Calculations on the aqueous conversion of [Fe(C6H9N3O2)(OH)(H2O)3]²⁺ (octahedral, sextet, ligand bound by 1 carboxyl O and 1 ring N, protonated at amine N and ring N) to [Fe(C6H10N3O2)(OH)2(H2O)3]²⁺ (octahedral, sextet, ligand bound by 1 carboxyl O, protonated at amine N and ring N ×2) (balanced by liquid water; ligand, in any protonation state: L-histidinate) with r2SCAN-D4/SMD//B3LYP-D4 with no outer waters (remark: not checked against measurements) yield a standard Gibbs energy change at 25 °C of -4.3 kJ/mol.
With PBE0-D3(BJ)/SMD//B3LYP-D4 with no outer waters, we obtain for the aqueous conversion of [Cr(C6H5O7)(OH)(H2O)2]⁻ (octahedral, quartet, ligand bound by 1 alcohol O and 2 carboxyl O, protonated at carboxyl O) to [Cr(C6H4O7)(H2O)3]⁻ (octahedral, quartet, ligand bound by 1 alcohol O and 2 carboxyl O) (balanced by liquid water; ligand, in any protonation state: citrate) (remark: not checked against measurements) a standard Gibbs energy change at 25 °C of 21.2 kJ/mol.
With PBE0-D3(BJ)/SMD//B3LYP-D4 with no outer waters, we obtain for the aqueous conversion of [Ge(C6H4NO2)(OH)3(H2O)] (distorted octahedral, singlet, ligand bound by 1 carboxyl O and 1 ring N) to [Ge(C6H4NO2)(OH)3] (trigonal bipyramidal, singlet, ligand bound by 1 carboxyl O and 1 ring N) (balanced by liquid water; ligand, in any protonation state: picolinate) (remark: not checked against measurements) a standard Gibbs energy change at 25 °C of -16.3 kJ/mol.
Calculations on the aqueous conversion of [Ca(C6H5O7)(OH)(H2O)3]²⁻ (distorted capped trigonal prismatic, singlet, ligand bound by 1 alcohol OH and 2 carboxyl O, protonated at coordinated alcohol O) to [Ca(C6H5O7)(OH)(H2O)2]²⁻ (octahedral, singlet, ligand bound by 1 alcohol OH and 2 carboxyl O, protonated at coordinated alcohol O) (balanced by liquid water; ligand, in any protonation state: citrate) with LC-ωPBE-D3(BJ)/SMD//B3LYP-D4 with no outer waters (remark: not checked against measurements) yield a standard Gibbs energy change at 25 °C of 14.6 kJ/mol.
Calculations on the aqueous conversion of [WO3(C2H4NO2)(C2H5NO2)]⁻ (distorted octahedral, singlet, ligand bound by 1 amine N and 2 carboxyl O, protonated at amine N) to [WO2(C2H4NO2)2(OH)]⁻ (octahedral, singlet, ligand bound by 2 amine N and 1 carboxyl O) (balanced by liquid water; ligand, in any protonation state: glycinate) with r2SCAN-D4/SMD//B3LYP-D4 with no outer waters (remark: not checked against measurements) yield a standard Gibbs energy change at 25 °C of 17.7 kJ/mol.
Calculations on the aqueous conversion of [Ba(C3H2O4)(H2O)6] (dodecahedral, singlet, ligand bound by 2 carboxyl O) to [Ba(C3H2O4)(H2O)7] (capped square antiprismatic, singlet, ligand bound by 2 carboxyl O) (balanced by liquid water; ligand, in any protonation state: malonate) with ωB97M-V/SMD//B3LYP-D4 with 12 explicit outer waters and a learned potential's vibrations (remark: not checked against measurements; unsure by about 10 kJ/mol) yield a standard Gibbs energy change at 25 °C of 1.0 kJ/mol.
Calculations on the aqueous conversion of [Ge(C4H4O6)(H2O)] (trigonal pyramidal, singlet, ligand bound by 1 alcohol O and 1 carboxyl O, protonated at alcohol O and carboxyl O) to [Ge(C4H4O6)(H2O)2] (seesaw, singlet, ligand bound by 1 alcohol O and 1 carboxyl O, protonated at alcohol O and carboxyl O) (balanced by liquid water; ligand, in any protonation state: L-tartrate) with ωB97M-V/SMD//B3LYP-D4 with 12 explicit outer waters and a learned potential's vibrations (remark: not checked against measurements; unsure by about 10 kJ/mol) yield a standard Gibbs energy change at 25 °C of 10.0 kJ/mol.
Calculations on the aqueous conversion of [Zn(C3H4N2)2(OH)(H2O)]⁺ (distorted tetrahedral, singlet, ligand bound by 2 ring N, protonated at ring N ×2) to [Zn(C3H4N2)2(OH)(H2O)2]⁺ (trigonal bipyramidal, singlet, ligand bound by 2 ring N, protonated at ring N ×2) (balanced by liquid water; ligand, in any protonation state: imidazole) with ωB97M-V/SMD//B3LYP-D4 with no outer waters (remark: not checked against measurements) yield a standard Gibbs energy change at 25 °C of 12.3 kJ/mol.
With LC-ωPBE-D3(BJ)/SMD//B3LYP-D4 with no outer waters, we obtain for the aqueous conversion of [Cu(C6H15NO3)(H2O)]²⁺ (trigonal bipyramidal, doublet, ligand bound by 3 alcohol OH and 1 amine N, protonated at coordinated alcohol O ×3) to [Cu(C6H15NO3)(H2O)3]²⁺ (octahedral, doublet, ligand bound by 2 alcohol OH and 1 amine N, protonated at alcohol O and coordinated alcohol O ×2) (balanced by liquid water; ligand, in any protonation state: triethanolamine) (remark: not checked against measurements; a structure keeps a stray imaginary mode) a standard Gibbs energy change at 25 °C of 30.2 kJ/mol.
Calculations on the aqueous conversion of [Y(HSO4)(H2O)8]²⁺ (tricapped trigonal prismatic, singlet, ligand bound by 1 sulfuryl O, protonated at sulfuryl O) to [Y(HSO4)(H2O)7]²⁺ (dodecahedral, singlet, ligand bound by 1 sulfuryl O, protonated at sulfuryl O) (balanced by liquid water; ligand, in any protonation state: sulfate) with PBE0-D3(BJ)/SMD//B3LYP-D4 with no outer waters (remark: not checked against measurements) yield a standard Gibbs energy change at 25 °C of -20.0 kJ/mol.
With LC-ωPBE-D3(BJ)/SMD//B3LYP-D4 with no outer waters, we obtain for the aqueous conversion of [Hg(NO3)2(H2O)4] (distorted octahedral, singlet, ligand bound by 2 O) to [Hg(NO3)2(H2O)3] (octahedral, singlet, ligand bound by 3 O) (balanced by liquid water; ligand, in any protonation state: nitrate) (remark: not checked against measurements) a standard Gibbs energy change at 25 °C of -12.7 kJ/mol.
With PBE0-D3(BJ)/SMD//B3LYP-D4 with no outer waters, we obtain for the aqueous conversion of [Ca(HSO4)(H2O)7]⁺ (square antiprismatic, singlet, ligand bound by 1 sulfuryl O, protonated at sulfuryl O) to [Ca(HSO4)(H2O)5]⁺ (pentagonal bipyramidal, singlet, ligand bound by 2 sulfuryl O, protonated at sulfuryl O) (balanced by liquid water; ligand, in any protonation state: sulfate) (remark: not checked against measurements) a standard Gibbs energy change at 25 °C of 1.4 kJ/mol.
With LC-ωPBE-D3(BJ)/SMD//B3LYP-D4 with no outer waters, we obtain for the aqueous conversion of [Zr(C4H5NO4)(OH)2(H2O)2] (distorted pentagonal bipyramidal, singlet, ligand bound by 1 amine N and 2 carboxyl O) to [Zr(C4H6NO4)(OH)3(H2O)2] (octahedral, singlet, ligand bound by 1 carboxyl O, protonated at amine N) (balanced by liquid water; ligand, in any protonation state: L-aspartate) (remark: not checked against measurements) a standard Gibbs energy change at 25 °C of 19.1 kJ/mol.
Calculations on the aqueous conversion of [Mg(NO3)(OH)(H2O)4] (octahedral, singlet, ligand bound by 1 O) to [Mg(NO3)(OH)(H2O)3] (trigonal bipyramidal, singlet, ligand bound by 1 O) (balanced by liquid water; ligand, in any protonation state: nitrate) with r2SCAN-D4/SMD//B3LYP-D4 with no outer waters (remark: not checked against measurements) yield a standard Gibbs energy change at 25 °C of 12.2 kJ/mol.
Calculations on the aqueous conversion of [Sr(C3H3O4)(H2O)6]⁺ (square antiprismatic, singlet, ligand bound by 2 carboxyl O, protonated at carboxyl O) to [Sr(C3H3O4)(H2O)7]⁺ (square antiprismatic, singlet, ligand bound by 1 carboxyl O, protonated at carboxyl O) (balanced by liquid water; ligand, in any protonation state: malonate) with ωB97M-V/SMD//B3LYP-D4 with 12 explicit outer waters and a learned potential's vibrations (remark: not checked against measurements; unsure by about 10 kJ/mol) yield a standard Gibbs energy change at 25 °C of 14.0 kJ/mol.
With ωB97M-V/SMD//B3LYP-D4 with 12 explicit outer waters and a learned potential's vibrations, we obtain for the aqueous conversion of [Hf(C2H3O2)2(OH)3(H2O)]⁻ (pentagonal bipyramidal, singlet, ligand bound by 3 carboxyl O) to [Hf(C2H3O2)2(OH)3(H2O)]⁻ (octahedral, singlet, ligand bound by 2 carboxyl O) (ligand, in any protonation state: acetate) (remark: not checked against measurements; unsure by about 10 kJ/mol) a standard Gibbs energy change at 25 °C of 3.0 kJ/mol.
With PBE0-D3(BJ)/SMD//B3LYP-D4 with no outer waters, we obtain for the aqueous conversion of [Co(NO3)3(H2O)3]⁻ (octahedral, quartet, ligand bound by 3 O) to [Co(NO3)3(H2O)]⁻ (capped trigonal prismatic, quartet, ligand bound by 6 O) (balanced by liquid water; ligand, in any protonation state: nitrate) (remark: not checked against measurements) a standard Gibbs energy change at 25 °C of -10.2 kJ/mol.
Calculations on the aqueous conversion of [RuO2(C2O4)(H2O)] (trigonal bipyramidal, triplet, ligand bound by 2 carboxyl O) to [RuO(C2O4)(OH)2(H2O)] (octahedral, singlet, ligand bound by 2 carboxyl O) (balanced by liquid water; ligand, in any protonation state: oxalate) with ωB97M-V/SMD//B3LYP-D4 with 12 explicit outer waters and a learned potential's vibrations (remark: not checked against measurements; unsure by about 10 kJ/mol) yield a standard Gibbs energy change at 25 °C of 21.0 kJ/mol.
With LC-ωPBE-D3(BJ)/SMD//B3LYP-D4 with no outer waters, we obtain for the aqueous conversion of [Zr(C2O4)2(OH)(H2O)3]⁻ (dodecahedral, singlet, ligand bound by 4 carboxyl O) to [Zr(C2O4)2(OH)(H2O)2]⁻ (pentagonal bipyramidal, singlet, ligand bound by 4 carboxyl O) (balanced by liquid water; ligand, in any protonation state: oxalate) (remark: not checked against measurements) a standard Gibbs energy change at 25 °C of -20.2 kJ/mol.
Calculations on the aqueous conversion of [Ce(C2H4NO2)(H2O)6]²⁺ (dodecahedral, doublet, ligand bound by 1 O on N and 1 carbonyl O, protonated at amide N) to [Ce(C2H4NO2)(H2O)7]²⁺ (capped square antiprismatic, doublet, ligand bound by 1 O on N and 1 carbonyl O, protonated at amide N) (balanced by liquid water; ligand, in any protonation state: acetohydroxamate) with LC-ωPBE-D3(BJ)/SMD//B3LYP-D4 with no outer waters (remark: not checked against measurements) yield a standard Gibbs energy change at 25 °C of 2.6 kJ/mol.
Calculations on the aqueous conversion of [Pd(SO4)2(H2O)2]²⁻ (square planar, singlet, ligand bound by 2 sulfuryl O) to [Pd(SO4)2(H2O)]²⁻ (square planar, singlet, ligand bound by 3 sulfuryl O) (balanced by liquid water; ligand, in any protonation state: sulfate) with PBE0-D3(BJ)/SMD//B3LYP-D4 with no outer waters (remark: not checked against measurements) yield a standard Gibbs energy change at 25 °C of -3.3 kJ/mol.
With PBE0-D3(BJ)/SMD//B3LYP-D4 with no outer waters, we obtain for the aqueous conversion of [Sn(C2H8N2)(C2H9N2)(OH)]²⁺ (distorted seesaw, singlet, ligand bound by 3 amine N, protonated at amine N) to [Sn(C2H8N2)2]²⁺ (seesaw, singlet, ligand bound by 4 amine N) (balanced by liquid water; ligand, in any protonation state: ethylenediamine) (remark: not checked against measurements) a standard Gibbs energy change at 25 °C of -18.3 kJ/mol.
Calculations on the aqueous conversion of [Pb(C6H5O2)(H2O)2]⁺ (distorted seesaw, singlet, ligand bound by 1 phenolic O and 1 phenolic OH, protonated at coordinated phenolic O) to [Pb(C6H5O2)(H2O)3]⁺ (seesaw, singlet, ligand bound by 1 phenolic O, protonated at phenolic O) (balanced by liquid water; ligand, in any protonation state: catecholate) with LC-ωPBE-D3(BJ)/SMD//B3LYP-D4 with no outer waters (remark: not checked against measurements) yield a standard Gibbs energy change at 25 °C of 20.1 kJ/mol.
With LC-ωPBE-D3(BJ)/SMD//B3LYP-D4 with no outer waters, we obtain for the aqueous conversion of [MoO(C5H7O2)(OH)2(H2O)] (distorted octahedral, doublet, ligand bound by 2 carbonyl O) to [MoO(C5H7O2)(OH)2] (square pyramidal, doublet, ligand bound by 2 carbonyl O) (balanced by liquid water; ligand, in any protonation state: acetylacetonate) (remark: not checked against measurements) a standard Gibbs energy change at 25 °C of -6.5 kJ/mol.